Ir [Fm-3m], O-S pair (O off-centre on a vacant Ir site and S off-centre on a vacant Ir site), 108-site supercell, 3.86 Å apart, on lattice sites 3.85 Å apart, sharing no host neighbours, O beside 3 Ir, S beside 4 Ir
functional: DFT-r2SCAN
remark: this method missed its lab check on indium's pairs in Cu and Ag; may include binding to the vacancies beside the guests
E_bind (> 0 attractive, < 0 repulsive): 0.186 eV

one Ca atom on free-standing pristine monolayer 1H-MoSe2
functional: RPBE on r2SCAN+rVV10 geometries
remark: the same calculation in r2SCAN+rVV10 missed its lab check
depth of the deepest binding site below the free-atom energy (positive if bound): 0.44 eV
ETS − E_free atom for penetration through the sheet: 3.59 eV

single Fe atom on free-standing monolayer 1H-WSe₂ with one Se of the top layer substituted by O
functional: HSE06+rVV10 on r2SCAN+rVV10 geometries
remark: the same calculation in r2SCAN+rVV10 missed its lab check
depth of the deepest binding site below the free-atom energy (positive if bound): 1.01 eV
ETS − E_free atom for penetration through the sheet: 0.81 eV
energy change from an adatom on the pristine sheet to the most stable site: -0.66 eV
transition-state energy for passing through the sheet, relative to an adatom on the pristine sheet: 1.16 eV

Mo (molybdenum) [Im-3m], interstitial N paired with Mn substituting for Mo, 108-atom host supercell
functional: DFT-r2SCAN
remark: not checked against measurements; the functionals find different magnetic states; this functional magnetizes the host in some of these cells, perhaps spuriously; the interaction reaches far, so further shells and periodic images may matter
binding energy of the lowest-energy configuration found (positive = attractive): 0.776 eV

single Zr adatom on a free-standing pristine 1T-PtS₂ monolayer
functional: HSE06+rVV10 on r2SCAN+rVV10 geometries
remark: the same calculation in r2SCAN+rVV10 missed its lab check; at its deepest site the atom has taken the place of one Pt, which it pushed off
depth of the deepest binding site below the free-atom energy (positive if bound): 7.93 eV

Cu (copper) [Fm-3m], Co-S complex formed by replacing two Cu atoms with one Co and one S, 108-site cell, d_pair = 2.36 Å, site-to-site distance 2.53 Å, 4 host neighbors in common
functional: RPBE on rescaled r2SCAN geometries
remark: the same calculation in r2SCAN missed its lab check on indium's pairs in Cu and Ag
E_bind (> 0 attractive, < 0 repulsive): 0.130 eV

Ru (ruthenium) [P6₃/mmc], interstitial O paired with Al substituting for Ru, 96-site cell, d_pair = 3.15 Å, 2 host neighbors in common, CN(O–Ru) = 4
functional: DFT-r2SCAN
remark: not checked against measurements; may not be converged with the k-mesh
E_bind (> 0 attractive, < 0 repulsive): 0.043 eV

isolated Cl atom on a free-standing pristine graphene sheet
functional: RPBE-D3(0) on r2SCAN+rVV10 geometries
remark: barely checked against measurements
energy released on binding the free atom at its most stable site: 0.99 eV
deepest-site energy with respect to half a Cl₂ molecule: 0.31 eV

lone lead atom on a free-standing one-layer 1H-MoSe₂ membrane with a small pore of two neighbouring missing Se columns
functional: HSE06+rVV10 on r2SCAN+rVV10 geometries
remark: the same calculation in r2SCAN+rVV10 missed its lab check
depth of the deepest binding site below the free-atom energy (positive if bound): 3.86 eV
ETS − E_free atom for penetration through the sheet: -2.49 eV
energy change from an adatom on the pristine sheet to the most stable site: -2.79 eV
transition-state energy for passing through the sheet, relative to an adatom on the pristine sheet: -1.42 eV

Rh (rhodium) [Fm-3m], interstitial N paired with Al substituting for Rh, 108-atom host supercell
functional: DFT-r2SCAN
remark: not checked against measurements
binding energy of the lowest-energy configuration found (positive = attractive): 0.117 eV

single Sr atom on free-standing monolayer 1H-MoTe₂ with one Te of the top layer substituted by O
functional: rev-vdW-DF2 on r2SCAN+rVV10 geometries
remark: the same calculation in r2SCAN+rVV10 missed its lab check
depth of the deepest binding site below the free-atom energy (positive if bound): 2.39 eV
ETS − E_free atom for penetration through the sheet: 1.14 eV
energy change from an adatom on the pristine sheet to the most stable site: -1.46 eV
transition-state energy for passing through the sheet, relative to an adatom on the pristine sheet: 2.07 eV

one P atom on free-standing monolayer 1H-WS2 with two S vacancies, one in each face and as close as they can be
functional: r2SCAN+rVV10
remark: barely checked against measurements
energy released on binding the free atom at its most stable site: 4.42 eV
lowest-energy-site energy relative to adsorption on the pristine layer: -3.84 eV

Ta adatom on freestanding pristine h-BN monolayer, biaxially stretched by 2%
functional: rev-vdW-DF2 on r2SCAN+rVV10 geometries
remark: the same calculation in r2SCAN+rVV10 missed its lab check
depth of the deepest binding site below the free-atom energy (positive if bound): 0.80 eV
ETS − E_free atom for penetration through the sheet: 2.63 eV

CuAl₂ (copper dialuminide) [I4/mcm], interstitial N paired with Mn substituting for Cu, θ-phase, 96 lattice sites per supercell, pair distance 5.69 Å, sharing no host neighbours, N sitting next to 4 Al atoms
functional: RPBE on rescaled r2SCAN geometries
remark: not checked against measurements; the functionals find different magnetic states
E_bind (> 0 attractive, < 0 repulsive): -0.012 eV

single Sc atom on Se-deficient freestanding monolayer 1T-HfSe₂, with a closest pair of Se atoms removed from the top and bottom surfaces
functional: HSE06+rVV10 on r2SCAN+rVV10 geometries
remark: the same calculation in r2SCAN+rVV10 missed its lab check; the empty opening is metastable
depth of the deepest binding site below the free-atom energy (positive if bound): 3.93 eV
energy change from an adatom on the pristine sheet to the most stable site: -0.37 eV

NiSi (nickel monosilicide) [Pnma], complex of off-centre C_Ni with one H interstitial, MnP-structured host, 96-site supercell, separation 3.95 Å, disjoint first-neighbour shells, local environment of C: 4 Si, 1 Ni and of H: 3 Ni, 1 Si
functional: PBEsol on rescaled r2SCAN geometries
remark: not checked against measurements; may include binding to the vacancy beside C; the interaction reaches far, so further shells and periodic images may matter
E_bind (> 0 attractive, < 0 repulsive): 0.110 eV